Computed values

compound  system  functional  remark  metastable (5+/4+) level relative to the valence band maximum [eV]  metastable (5+/4+) level's depth below the conduction band minimum [eV]
baddeleyite-type hafnium(IV) oxide  tin–nitrogen complex (Sn<sub>Hf</sub>–N<sub>i</sub>)  HSE06  Sn_Hf–N_i(+5) may not be converged  0.34  5.34